formula  system  method  in-plane lateral strain [%]
Sn₂Pt₂S₄Te₃Se  2D form, uniaxial Δa/a0 = +1.5%, with a the shortest lattice vector  PBEsol  -0.353
ordered Sn₀.₅Ge₀.₅Se  2D form, uniaxial strain εyy = +1.6%, y in-plane and ⊥ shortest lattice vector  PBEsol  -0.795
WZrS₄  2D form, uniaxial strain εyy = +0.5%, y in-plane and ⊥ shortest lattice vector  PBE  -0.130
WMo3S8  sheet, +1.5% uniaxial strain along a shortest lattice vector  r2SCAN  -0.381
Sn₂NBr  2D form, uniaxial strain εyy = +0.8%, y in-plane and ⊥ shortest lattice vector  PBE  -0.198
CrTaSe4  sheet, +0.8% uniaxial strain along a shortest lattice vector  PBEsol  -0.066
Mo2SSe3  sheet, +0.8% uniaxial strain along a shortest lattice vector  PBEsol  -0.177
HfPt₂SSe₅  2D form, uniaxial Δa/a0 = -2%, with a the shortest lattice vector  PBE  0.514
HfSnS2Te2  sheet, +1.5% uniaxial strain in its plane, at right angles to a shortest lattice vector  PBEsol  -0.505
Hf2Zr2Se4Te3S  sheet, -2% uniaxial strain along a shortest lattice vector  PBEsol  0.412
Y₂C₂IBr  2D form, uniaxial strain εyy = -3%, y in-plane and ⊥ shortest lattice vector  PBE  0.163
Bi4S3Te3  sheet, +3% uniaxial strain in its plane, at right angles to a shortest lattice vector  PBEsol  -0.698
ordered W₀.₅Mo₀.₅S₂  2D form, uniaxial Δa/a0 = +1.5%, with a the shortest lattice vector  PBE  -0.352
SnGeSb4Te8  sheet, -0.8% uniaxial strain in its plane, at right angles to a shortest lattice vector  PBE  0.206
Hf₂TiSe₆  2D form, uniaxial Δa/a0 = +1%, with a the shortest lattice vector  r2SCAN  -0.194
CdNi₂Br₆  2D form, uniaxial strain εyy = +1%, y in-plane and ⊥ shortest lattice vector  PBEsol  -0.260
ZrSnS₄  2D form, uniaxial strain εyy = +1%, y in-plane and ⊥ shortest lattice vector  PBE  -0.185
Ge₂PBr  2D form, uniaxial Δa/a0 = +2.4%, with a the shortest lattice vector  PBE  -0.754
ordered Sn₀.₇₅Ge₀.₂₅S₂  2D form, uniaxial Δa/a0 = +2%, with a the shortest lattice vector  PBEsol  -0.502
WSSe  2D form, uniaxial Δa/a0 = +2%, with a the shortest lattice vector  r2SCAN  -0.454
MoReS4  sheet, +1% uniaxial strain in its plane, at right angles to a shortest lattice vector  PBE  -0.161
TaMoS₄  2D form, uniaxial strain εyy = +0.5%, y in-plane and ⊥ shortest lattice vector  PBEsol  -0.128
ordered W₀.₅Mo₀.₅O₃  2D form, uniaxial Δa/a0 = +1%, with a the shortest lattice vector  PBE  -0.252
WNbS₃Se  2D form, uniaxial strain εyy = +0.75%, y in-plane and ⊥ shortest lattice vector  PBE  -0.184
ordered Mg₀.₅Cd₀.₅Cl₂  2D form, uniaxial strain εyy = -1%, y in-plane and ⊥ shortest lattice vector  PBEsol  0.335
PbSn₃O₄  2D form, uniaxial Δa/a0 = +1.2%, with a the shortest lattice vector  PBEsol  -1.012
ordered W₀.₅Mo₀.₅Te₂  2D form, uniaxial Δa/a0 = -2%, with a the shortest lattice vector  PBEsol  0.804
GeSe  2D form, uniaxial Δa/a0 = +1.2%, with a the shortest lattice vector  PBEsol  -0.836
ordered Sn₀.₅Ge₀.₅O₂  2D form, uniaxial Δa/a0 = -0.8%, with a the shortest lattice vector  PBEsol  0.229
TaSnS₄  2D form, uniaxial strain εyy = +1.5%, y in-plane and ⊥ shortest lattice vector  PBEsol  -0.288
Ga₄Te₂SeS  2D form, uniaxial Δa/a0 = -2%, with a the shortest lattice vector  PBEsol  0.462
W2Se3S  sheet, +3% uniaxial strain along a shortest lattice vector  PBE  -0.628